Computed values

We ran r2SCAN+U on VScLa2O6 [P2_1/c, monoclinic] and found that its shear modulus G is 82.3 GPa, its Young's modulus is 213 GPa, its Poisson ratio (ν) is 0.29, its calculated density is 6.12 g cm⁻³, its bulk modulus (K) is 170 GPa and its universal anisotropy index A^U is 0.09.